Calculated properties

Within LAK on r²SCAN geometries, P63mc GaN containing 2.7×10²¹ cm⁻³ of Si_N substitutional defects (6.25% of N sites) (periodic array of neutral dopants, at the undoped r2SCAN lattice, no spin-orbit coupling) (remark: not checked against measurements) is found to have a band velocity relative to the undoped band's (corrected for the array's band folding, valence band, at the level that one hole per dopant would reach) of 0.97, a spectral weight kept by the unfolded band (valence band, at the level that one hole per dopant would reach) of 55 %, a share of the band on Si (valence band, at the level that one hole per dopant would reach) of 0.2 % and a share of the band on the replaced atom before doping (valence band, at the level that one hole per dopant would reach) of 4.7 %.

The etch step *IrBr + *Br → IrBr2(g) (the Ir is an adatom, and takes Br from the terrace) on Ir(111) at a terrace loading of 1.0 Br/nm² (1.02 nm² cell) was studied in RPBE//r²SCAN+rVV10 (remark: not checked against measurements; the saddle may be that of another motion), where its activation barrier equals 0.20 eV and its reverse barrier (from the adsorbed products) equals 0.08 eV.

Isopropoxodimethylaluminium adsorbed on a full inhibitor layer of acetic acid (bound by AcOH → C2H3O2* + ½ H2; 7.6 per nm²) on bare Ru(0001) (1.57 nm² cell) was studied in transition-state theory on r²SCAN+rVV10 (remark: not checked against measurements; the inhibitors move aside, over an unknown barrier; with estimated vibrations), where its Arrhenius activation energy of molecular desorption (250 °C) equals 1.09 eV, its log10 of the prefactor of molecular desorption in s⁻¹ (250 °C) equals 19.6, its log10 of the rate constant of molecular desorption in s⁻¹ (150 °C) equals 6.6, its log10 of the rate constant of molecular desorption in s⁻¹ (250 °C) equals 9.2 and its log10 of the rate constant of molecular desorption in s⁻¹ (350 °C) equals 10.8.

An O atom (bonded to 4 In; 2.59 Å from the defect) at interstitial H (charge -1; as H on metal; nearest metals In at 1.9 Å, In at 2.0 Å, In at 2.9 Å, In at 3.0 Å and In at 3.2 Å) in amorphous In2O3 was studied in HSE06 on r²SCAN geometries (remark: such values missed their lab check; a learned potential made the glass; usually not the lowest form at this charge), where its quadrupole coupling C_Q of ¹⁷O equals 3.58 MHz.

Within HSE06-D3(BJ)//r²SCAN+rVV10, the reaction Zn* + BF3(g) → [1 B in Zn's place, with 1 F adsorbed]* + ZnF2(g) at a top Zn atom (originally bonded to 3 O) on clean (10-10) facet of wurtzite-structure ZnO (1.34 nm² cell) (remark: not checked against measurements) is found to have a reaction energy of the conversion of 0.82 eV.

O vacancy in the vicinity of the a-SiO2/a-Al2O3 interface (4.1 Å into the amorphous Al2O3 from interface 2, at a site bonded to 3 Al) was studied in HISS (remark: one site in one model; includes a wider rearrangement of the stack; the carrier is trapped on other atoms nearby; not converged with the cell's size; an unsure charge correction; a lower structure may be missing; the same calculation in HSE06 missed its lab check), where its effective correlation energy U (charge +1) equals -0.77 eV.

Within r²SCAN, a Si dangling bond (backed by two Si and one O) with P in place of the Si near the interface of HfO2 on Si(001) (0.5 Å into the Si from interface 1, the upper (001) face of Si against HfO2) (remark: one site in one model; the same calculation in HSE06 missed its lab check) is found to have a transition level above valence band of Si (0/-2) of 0.68 eV.

One impact of a neutral 15 eV Ar atom on monolayer of MoS2 (incident along the normal, on a line that passes 1.44 Å from S at the top and 1.89 Å from S at the top, slab at 0 K, depths below the host's highest atom, negative above it) was studied in r²SCAN molecular dynamics (remark: one trajectory, not a mean), where its depth of the projectile (at 70.3 fs) equals -0.70 Å, its depth of the projectile (at 88.2 fs) equals -1.36 Å, its depth of the projectile (at 101.4 fs) equals -2.01 Å, its depth of the projectile (at 113.9 fs) equals -2.66 Å and its depth of the projectile (at 126.2 fs) equals -3.31 Å.

Within HSE06 ΔSCF on r²SCAN geometries, In on Si's site next to interstitial Na in diamond cubic Si (Fd-3m) (charge 0, atom: Na with 9 Si at 2.54 to 2.81 Å and 1 In at 2.59 Å, part of the defect) (remark: such values missed their lab check, which had only other elements; one k-point can split like atoms by about 0.3 eV) is found to have a core-level Na 1s binding-energy shift (relative to interstitial Na at charge +1) of -0.48 eV.

Within r²SCAN+rVV10, polar orthorhombic (Pca21) Hf0.5Zr0.5O2 with Sc on 18.8% of the cation sites and compensating vacancies on 4.69% of the O sites (stress-free, one quasi-random Hf13Zr13Sc6O61 cell) (remark: the polar phase is strongly distorted; a more distorted form of the stress-free polar phase is lower) is found to have a mean Bader charge of Sc of 2.12 e, a mean Bader charge of Hf of 2.72 e, a mean Bader charge of Zr of 2.68 e and a mean Bader charge of O of -1.36 e.

Within scalar-relativistic r²SCAN, a neutral Rh atom interacting with a neutral Hg atom in vacuum (lowest electronic state found, spin-unrestricted) is found to have a net number of unpaired spins (1 Å apart) of 1, a net number of unpaired spins (1.1 Å apart) of 5, a net number of unpaired spins (1.4 Å apart) of 1, a net number of unpaired spins (1.5 Å apart) of 1, a net number of unpaired spins (1.6 Å apart) of 1 and a net number of unpaired spins (1.8 Å apart) of 1.

Within detailed balance with unit sticking on optB88-vdW//rev-vdW-DF2, SiBrCl3 on the Si-terminated (10-12) surface of TaSi2 (remark: the same calculation in rev-vdW-DF2 missed its lab check on binding energies) is found to have a log10 of the desorption rate constant in s⁻¹ (200 °C) of 11.2, a log10 of the desorption rate constant in s⁻¹ (300 °C) of 12.1 and a log10 of the desorption rate constant in s⁻¹ (400 °C) of 12.6.

Within r²SCAN, an O atom (bonded to 1 In and 2 Zn; 2.63 Å from the defect) at an O vacancy holding one H (charge -1; as H on metal; the missing O was bonded to 2 In and 1 Zn; nearest metals In at 1.6 Å, In at 1.8 Å, Zn at 2.3 Å, In at 3.2 Å and In at 3.3 Å) in indium zinc oxide (amorphous, 1 In per 1 Zn) (remark: such values missed their lab check; a learned potential made the glass; the structure isn't a minimum in HSE06; it may ionize in a larger cell; metals trap two of the electrons, and in HSE06 such forms are almost never as stable as charge +1) is found to have a quadrupole coupling C_Q of ¹⁷O of 3.90 MHz and a field-gradient asymmetry η of 0.25.

lone Bi atom on a substrate-free pristine 1H-WS2 single layer was studied in RPBE on r²SCAN+rVV10 geometries (remark: the same calculation in r2SCAN+rVV10 missed its lab check), where its binding energy (at its deepest site, against the free atom, positive if bound) equals -0.07 eV and its energy relative to the free atom (at the transition state for passing through) equals 9.48 eV.

Within LC-ωPBE-D3(BJ)/SMD//B3LYP-D4, the aqueous cleavage of the Si-Si bond of SiH2(SiH3)-SiH3 (a cluster model of silicon) by F⁻ (3 further explicit waters, etchant at 1 mol/L, associative path) (remark: this method missed its lab check; rough, as its top isn't a saddle) is found to have a Gibbs energy barrier at 25 °C (largest rise from the reactants or any minimum reached first) of 122.0 kJ/mol and a log10 of the Eyring rate per bond in s⁻¹ (25 °C, 1 mol/L of etchant) of -8.6.

Within a collision-limit estimate on r²SCAN-D4//PBE0-D3(BJ), the gas-phase reaction PMe2Ph → PMe2 + Ph (remark: not checked against measurements) is found to have a log10 of an upper bound on the high-pressure rate constant in s⁻¹ (200 °C) of -16.2, a log10 of an upper bound on the high-pressure rate constant in s⁻¹ (300 °C) of -10.0 and a log10 of an upper bound on the high-pressure rate constant in s⁻¹ (400 °C) of -5.7.